Relaxed structures from a DFT study of N on P's site at the B core of the 30° Shockley partial in BP (F-43m)

They can include metastable forms and reference structures, such as a clean host or a free molecule. Learned potentials proposed many of the starting structures, and made any amorphous part.

The defect in the dipole's cell (B288NP287, charge +2), relaxed in r2SCAN:
576
Lattice="17.1489 -15.7539 0.7958 16.2748 15.7539 -0.6512 0 0 12.8304" pbc="T T T"
P 10.004 7.535 -0.247
B 11.874 8.191 -0.162
B 22.999 8.181 -0.199
P 13.772 4.908 -0.102
P 19.339 4.91 -0.078
B 15.627 5.561 -0.08
B 21.177 5.572 -0.12
P 15.608 7.526 -0.097
P 21.158 7.525 -0.134
B 17.462 8.176 -0.091
P 17.466 10.14 -0.074
P 11.889 10.171 -0.148
B 13.764 10.81 -0.087
B 19.316 10.789 -0.09
P 17.55 2.289 -0.006
B 13.822 2.944 -0.045
B 19.385 2.95 -0.029
P 13.806 12.777 -0.029
P 19.338 12.752 -0.042
B 15.679 13.432 -0.002
P 10.336 -0.367 0.146
P 15.799 -0.332 0.09
B 12.131 0.314 0.077
B 17.632 0.326 0.074
B 10.369 -2.344 0.242
B 21.468 -2.278 0.233
P 23.42 -5.551 0.37
B 8.58 -5.027 0.376
P 8.58 -3.115 0.372
P 25.3 -2.868 0.43
P 6.722 -5.633 0.466
B 25.289 -4.871 0.457
B 4.902 -2.35 0.568
B 27.208 -2.255 0.723
P 4.951 -0.355 0.697
B 3.167 0.332 0.775
P 32.946 -0.334 0.904
B 31.124 0.344 0.943
P 3.357 2.309 0.95
B 5.26 2.949 1.028
P 27.353 -0.288 1.079
P 5.302 4.92 1.1
B 27.596 3.035 1.229
P 27.618 4.976 1.255
B 7.186 5.548 1.256
B 9.069 8.207 1.325
P 9.144 2.239 1.431
P 25.779 2.389 1.371
P 10.963 4.899 1.424
B 23.938 5.594 1.37
P 23.93 7.542 1.375
B 11.004 2.928 1.491
B 22.158 2.981 1.516
P 16.563 4.907 1.535
P 22.108 4.932 1.474
B 12.826 5.561 1.481
B 18.409 5.561 1.526
P 12.814 7.532 1.46
P 18.388 7.521 1.51
B 14.677 8.182 1.502
B 20.233 8.173 1.482
P 14.688 10.149 1.519
P 20.231 10.128 1.496
B 16.549 10.8 1.539
P 7.671 -0.542 1.595
P 14.768 2.288 1.586
P 20.327 2.3 1.573
B 16.613 2.945 1.585
P 16.587 12.766 1.592
B 18.444 13.423 1.588
P 14.942 -13.429 1.732
B 16.807 -12.769 1.73
P 13.031 -0.342 1.715
P 18.57 -0.328 1.691
P 24.065 -0.278 1.709
B 9.384 0.29 1.716
B 14.864 0.325 1.687
B 20.392 0.338 1.673
P 16.861 -10.806 1.798
B 18.724 -10.155 1.819
B 13.184 -10.134 1.849
P 18.743 -8.187 1.847
B 15.036 -7.527 1.841
P 15.022 -5.568 1.833
B 16.868 -4.912 1.825
P 11.291 -2.978 1.848
P 16.825 -2.95 1.782
B 13.117 -2.305 1.79
B 18.668 -2.292 1.784
P 13.191 -8.18 1.869
B 20.607 -7.537 1.89
P 20.6 -5.566 1.877
B 11.322 -4.937 1.885
B 22.462 -4.905 1.937
P 22.428 -2.933 1.878
B 24.28 -2.236 1.938
P 24.352 -8.214 2.032
B 9.499 -7.56 1.967
P 9.492 -5.618 1.974
B 7.648 -2.438 1.963
B 25.76 0.535 1.973
P 26.234 -5.556 2.099
B 5.8 -4.986 2.093
P 5.809 -3.04 2.124
B 28.115 -4.925 2.244
P 28.158 -2.955 2.307
B 6.02 0.293 2.274
B 30.055 -2.314 2.381
P 2.26 -0.343 2.361
B 0.443 0.334 2.399
P 30.243 -0.334 2.536
B 28.47 0.345 2.602
P 6.209 2.257 2.626
P 28.516 2.338 2.763
B 8.129 2.865 2.941
P 8.131 4.867 2.904
B 26.7 5.624 2.878
B 24.839 3.116 2.957
P 24.846 5.015 2.968
B 10.005 5.545 2.993
P 10.005 7.534 2.961
B 11.877 8.185 3.049
B 23.004 8.176 3.009
P 11.965 2.276 3.144
P 23.063 2.337 3.124
P 13.771 4.908 3.108
P 19.344 4.911 3.131
B 15.627 5.561 3.13
B 21.181 5.573 3.089
P 15.609 7.526 3.113
P 21.161 7.526 3.075
B 17.463 8.177 3.118
P 17.469 10.141 3.135
P 11.894 10.159 3.064
B 13.767 10.804 3.126
B 19.323 10.792 3.118
B 23.089 0.359 3.249
P 17.559 2.29 3.202
B 13.819 2.942 3.166
B 19.397 2.952 3.178
P 13.813 12.77 3.183
P 19.354 12.756 3.165
B 15.682 13.43 3.213
P 17.717 -13.436 3.325
P 15.813 -0.33 3.3
P 21.305 -0.318 3.303
B 12.073 0.314 3.307
B 17.645 0.328 3.286
B 14.071 -12.755 3.373
B 19.592 -12.776 3.355
P 14.102 -10.794 3.43
P 19.646 -10.811 3.424
B 15.95 -10.144 3.414
P 15.962 -8.181 3.44
B 17.815 -7.53 3.447
P 17.803 -5.566 3.438
B 14.094 -4.916 3.437
P 14.054 -2.956 3.397
P 19.614 -2.95 3.412
B 15.89 -2.294 3.375
B 21.459 -2.281 3.437
P 10.235 -0.373 3.376
B 21.522 -10.168 3.487
P 10.429 -8.193 3.545
P 21.543 -8.193 3.51
B 12.268 -7.531 3.485
P 12.256 -5.578 3.478
B 19.656 -4.914 3.461
B 10.354 -2.329 3.454
B 23.416 -7.542 3.602
P 23.42 -5.554 3.572
B 8.555 -4.96 3.59
P 8.54 -2.999 3.589
P 25.307 -2.879 3.613
P 6.72 -5.627 3.675
B 25.294 -4.876 3.656
B 4.936 -2.356 3.776
B 27.236 -2.271 3.898
P 5.07 -0.375 3.884
B 25.806 0.534 3.884
B 3.236 0.321 3.96
P 27.49 -0.3 4.141
P 32.95 -0.337 4.135
B 31.142 0.34 4.169
P 3.366 2.302 4.152
B 5.264 2.94 4.226
P 5.306 4.915 4.303
B 27.621 3.04 4.389
P 27.63 4.979 4.448
P 25.806 2.396 4.461
B 7.188 5.546 4.462
B 9.068 8.206 4.532
P 9.118 2.229 4.647
P 10.957 4.895 4.635
B 23.936 5.613 4.602
P 23.929 7.551 4.603
B 10.991 2.92 4.701
B 22.148 2.975 4.733
P 16.567 4.907 4.744
P 22.109 4.932 4.689
B 12.823 5.558 4.692
B 18.413 5.56 4.736
P 12.812 7.53 4.671
P 18.389 7.519 4.72
B 14.677 8.18 4.712
B 20.234 8.169 4.692
P 14.689 10.147 4.73
P 20.229 10.123 4.708
B 16.551 10.799 4.748
P 24.194 -0.271 4.776
P 14.775 2.289 4.793
P 20.326 2.298 4.796
B 16.621 2.945 4.795
P 16.59 12.765 4.801
B 18.448 13.423 4.794
B 16.821 -12.766 4.949
P 13.048 -0.34 4.906
P 18.579 -0.329 4.916
B 14.874 0.326 4.885
B 20.408 0.337 4.895
P 14.969 -13.429 4.95
P 16.866 -10.803 5.009
B 18.727 -10.151 5.029
B 15.039 -7.524 5.049
P 15.024 -5.565 5.042
B 16.87 -4.911 5.034
P 11.295 -2.977 5.049
P 16.827 -2.948 4.992
B 13.121 -2.303 4.993
B 18.671 -2.292 4.995
B 9.276 0.279 4.986
B 13.193 -10.129 5.051
P 13.196 -8.176 5.075
P 18.746 -8.184 5.055
B 20.61 -7.534 5.098
P 20.605 -5.562 5.083
B 11.325 -4.936 5.087
B 22.47 -4.9 5.141
P 22.445 -2.925 5.076
B 24.309 -2.229 5.12
P 24.352 -8.216 5.238
B 9.501 -7.559 5.162
P 9.495 -5.619 5.162
P 26.231 -5.557 5.304
B 5.797 -4.996 5.31
B 7.623 -2.432 5.261
P 5.798 -3.051 5.353
B 28.112 -4.928 5.45
P 28.154 -2.959 5.503
B 5.908 0.311 5.549
B 30.045 -2.313 5.588
P 2.284 -0.344 5.557
B 0.462 0.333 5.602
P 7.611 -0.539 5.664
P 30.197 -0.329 5.748
B 28.392 0.373 5.775
P 6.184 2.27 5.848
P 28.494 2.347 5.953
P 8.126 4.872 6.115
B 26.711 5.62 6.079
B 8.119 2.875 6.153
B 24.895 3.004 6.156
P 24.881 4.955 6.171
B 10.003 5.547 6.203
P 10.003 7.536 6.17
B 23.006 8.169 6.23
P 11.973 2.277 6.347
P 23.099 2.325 6.333
P 13.773 4.909 6.316
P 19.346 4.908 6.343
B 15.628 5.561 6.337
B 21.185 5.567 6.302
P 15.608 7.525 6.321
P 21.162 7.521 6.287
B 11.874 8.189 6.26
B 17.462 8.176 6.326
P 17.466 10.139 6.344
P 11.889 10.168 6.274
B 13.763 10.809 6.334
B 19.317 10.788 6.328
B 23.258 0.378 6.41
P 17.563 2.289 6.417
B 13.823 2.944 6.372
B 19.404 2.949 6.397
P 13.806 12.776 6.392
P 19.339 12.751 6.377
B 15.679 13.432 6.421
P 17.724 -13.437 6.537
P 15.805 -0.331 6.512
P 21.403 -0.321 6.497
B 12.13 0.314 6.494
B 17.642 0.327 6.5
B 14.063 -12.757 6.576
B 19.598 -12.779 6.564
P 14.1 -10.795 6.636
P 19.649 -10.812 6.631
B 15.95 -10.144 6.623
P 15.963 -8.181 6.648
P 17.807 -5.563 6.646
B 14.091 -4.915 6.646
P 14.051 -2.954 6.606
P 19.627 -2.943 6.618
B 15.888 -2.294 6.584
B 21.485 -2.282 6.641
P 10.335 -0.367 6.562
B 21.524 -10.171 6.694
P 21.544 -8.194 6.716
B 12.268 -7.531 6.692
B 17.817 -7.529 6.655
P 12.252 -5.577 6.686
B 19.664 -4.91 6.668
B 10.369 -2.344 6.658
P 10.427 -8.188 6.751
B 23.416 -7.544 6.809
P 23.419 -5.556 6.779
B 8.581 -5.028 6.793
P 8.58 -3.115 6.789
P 25.298 -2.879 6.816
P 6.726 -5.641 6.889
B 25.289 -4.878 6.864
B 4.903 -2.352 6.986
B 27.212 -2.285 7.092
P 4.952 -0.355 7.117
B 3.167 0.331 7.198
P 27.41 -0.322 7.301
P 32.945 -0.335 7.34
B 31.12 0.342 7.373
P 3.357 2.309 7.37
B 5.26 2.95 7.446
P 5.302 4.92 7.516
B 27.625 3.043 7.599
B 25.795 0.537 7.73
P 27.627 4.983 7.658
B 7.186 5.549 7.673
B 9.066 8.209 7.741
P 9.144 2.239 7.846
P 25.818 2.416 7.811
P 10.962 4.9 7.84
B 23.962 5.557 7.818
P 23.942 7.522 7.816
B 11.003 2.928 7.906
P 22.123 4.92 7.897
B 12.825 5.561 7.898
B 18.411 5.56 7.942
P 12.812 7.533 7.879
P 18.389 7.52 7.927
B 14.676 8.183 7.919
B 20.235 8.171 7.899
P 20.232 10.126 7.913
P 14.686 10.151 7.938
P 7.672 -0.542 8.012
P 14.769 2.287 8.001
P 20.356 2.296 8.01
B 16.615 2.944 8.001
B 22.197 2.968 7.955
P 16.565 4.906 7.951
B 16.547 10.801 7.957
P 16.584 12.767 8.012
B 18.441 13.424 8.006
P 13.03 -0.342 8.131
P 18.604 -0.328 8.11
P 24.155 -0.306 8.129
B 9.383 0.29 8.131
B 14.863 0.325 8.103
B 20.453 0.336 8.09
P 14.942 -13.429 8.165
B 16.808 -12.769 8.16
P 16.861 -10.805 8.218
B 18.725 -10.154 8.237
P 15.025 -5.566 8.249
B 16.872 -4.91 8.241
P 16.832 -2.947 8.198
B 13.116 -2.305 8.206
B 18.681 -2.291 8.2
B 13.191 -10.132 8.26
P 13.194 -8.178 8.283
P 18.745 -8.186 8.263
B 15.039 -7.526 8.257
B 20.609 -7.536 8.306
P 20.605 -5.564 8.292
B 11.322 -4.938 8.301
P 11.291 -2.979 8.264
P 22.442 -2.933 8.291
P 24.351 -8.213 8.448
B 9.503 -7.564 8.384
P 9.493 -5.621 8.39
B 22.47 -4.905 8.352
B 7.648 -2.438 8.379
B 24.311 -2.257 8.353
P 26.226 -5.551 8.516
B 5.801 -4.987 8.51
P 5.81 -3.041 8.541
B 28.102 -4.913 8.664
P 28.135 -2.931 8.722
B 6.023 0.294 8.691
B 30.029 -2.304 8.796
P 2.256 -0.343 8.784
B 0.435 0.334 8.825
P 30.16 -0.321 8.947
B 28.342 0.397 8.993
P 6.211 2.257 9.041
P 28.438 2.355 9.195
P 8.131 4.868 9.32
B 26.707 5.62 9.294
B 8.13 2.866 9.357
P 24.892 4.939 9.431
B 10.005 5.547 9.409
P 10.003 7.537 9.377
B 23.007 8.175 9.429
P 13.77 4.907 9.523
P 19.346 4.908 9.546
B 15.625 5.561 9.544
B 21.186 5.567 9.505
P 15.608 7.526 9.527
P 21.163 7.523 9.49
B 11.873 8.192 9.465
B 17.462 8.177 9.532
P 17.469 10.142 9.549
P 11.885 10.173 9.481
B 13.758 10.813 9.54
B 19.322 10.792 9.533
P 11.963 2.276 9.558
P 17.56 2.289 9.615
P 23.122 2.331 9.588
B 13.817 2.941 9.58
B 19.398 2.947 9.595
B 24.978 2.969 9.6
P 13.795 12.783 9.601
P 19.354 12.757 9.58
B 15.667 13.434 9.628
P 17.715 -13.436 9.748
P 15.816 -0.332 9.711
P 21.375 -0.319 9.73
B 12.071 0.314 9.721
B 17.652 0.326 9.695
B 23.202 0.386 9.696
B 14.032 -12.755 9.804
B 19.592 -12.776 9.775
P 14.088 -10.798 9.849
P 19.646 -10.81 9.841
B 15.943 -10.148 9.832
P 14.054 -2.957 9.811
P 19.626 -2.944 9.829
B 15.89 -2.295 9.788
P 10.234 -0.374 9.791
B 21.522 -10.167 9.904
P 15.959 -8.184 9.857
P 21.544 -8.191 9.926
B 12.267 -7.537 9.9
B 17.815 -7.53 9.863
P 12.256 -5.582 9.894
P 17.806 -5.565 9.854
B 14.093 -4.918 9.852
B 19.663 -4.91 9.877
B 10.354 -2.33 9.869
B 21.485 -2.278 9.857
P 10.43 -8.197 9.961
B 23.415 -7.541 10.019
P 23.42 -5.552 9.991
B 8.555 -4.962 10.005
P 8.541 -3 10.004
P 25.291 -2.876 10.041
P 6.721 -5.628 10.091
B 25.288 -4.876 10.081
B 4.936 -2.353 10.19
B 27.171 -2.229 10.315
P 5.072 -0.374 10.298
B 3.239 0.322 10.374
P 32.91 -0.333 10.548
P 27.343 -0.217 10.558
B 31.073 0.348 10.59
P 3.37 2.302 10.567
B 5.267 2.941 10.641
P 5.307 4.916 10.719
B 27.381 2.973 10.85
P 27.575 4.944 10.876
B 7.188 5.547 10.877
B 9.067 8.209 10.949
B 25.775 0.879 10.967
N 25.808 2.396 10.971
P 10.957 4.895 11.049
B 23.945 5.597 11.022
P 23.932 7.543 11.015
P 9.119 2.23 11.062
B 10.992 2.92 11.116
P 22.111 4.926 11.104
B 12.822 5.558 11.105
B 18.409 5.56 11.147
P 12.811 7.531 11.083
P 18.387 7.52 11.132
B 14.675 8.181 11.124
B 20.232 8.17 11.104
P 14.687 10.15 11.141
P 20.229 10.124 11.12
P 14.771 2.288 11.204
P 20.321 2.296 11.208
B 16.615 2.944 11.205
B 22.142 2.968 11.157
P 16.564 4.907 11.156
B 16.549 10.801 11.16
P 16.587 12.767 11.211
B 18.446 13.424 11.205
P 13.047 -0.341 11.318
P 18.579 -0.331 11.318
B 14.872 0.324 11.295
B 20.412 0.334 11.303
P 14.937 -13.427 11.372
B 16.804 -12.768 11.365
P 16.859 -10.804 11.425
B 18.724 -10.151 11.445
B 16.866 -4.916 11.449
P 16.825 -2.952 11.405
B 13.119 -2.305 11.407
B 18.67 -2.294 11.407
P 24.177 -0.202 11.363
B 9.277 0.279 11.4
B 13.164 -10.166 11.471
P 13.177 -8.197 11.492
P 18.745 -8.182 11.471
B 15.028 -7.538 11.465
B 20.612 -7.529 11.514
P 15.018 -5.574 11.457
P 20.61 -5.553 11.501
B 11.324 -4.938 11.502
P 11.295 -2.979 11.463
P 22.456 -2.9 11.507
B 9.501 -7.563 11.578
P 9.494 -5.621 11.576
B 22.48 -4.887 11.562
B 24.345 -2.199 11.572
P 24.352 -8.214 11.654
P 26.226 -5.551 11.726
B 5.795 -4.99 11.72
B 7.623 -2.431 11.676
P 5.797 -3.047 11.765
B 28.099 -4.904 11.864
P 28.124 -2.918 11.934
B 30.019 -2.299 12.006
P 2.28 -0.343 11.962
B 0.455 0.335 12.004
B 5.91 0.311 11.962
P 7.612 -0.538 12.078
P 30.117 -0.315 12.176
B 28.263 0.395 12.28
P 6.186 2.27 12.262
P 28.409 2.355 12.393
B 24.96 2.949 12.489
P 8.127 4.871 12.53
B 26.7 5.62 12.506
B 8.12 2.875 12.568
P 24.886 4.926 12.575
B 10.004 5.546 12.617
P 23.102 2.325 12.73
P 11.973 2.277 12.762
P 17.722 -13.437 12.946
P 21.343 -0.317 12.927
B 23.156 0.375 12.905
B 14.013 -12.759 12.984
B 19.598 -12.779 12.975
P 19.649 -10.812 13.045
B 15.94 -10.15 13.037
P 14.049 -2.956 13.019
P 19.617 -2.947 13.033
B 15.884 -2.296 12.996
P 14.083 -10.802 13.055
B 21.524 -10.171 13.108
P 15.956 -8.186 13.063
P 21.545 -8.193 13.132
B 12.263 -7.536 13.109
B 17.812 -7.532 13.07
P 12.25 -5.58 13.101
P 17.803 -5.567 13.06
B 14.088 -4.918 13.06
B 19.658 -4.912 13.084
P 10.422 -8.19 13.17
B 23.416 -7.542 13.225
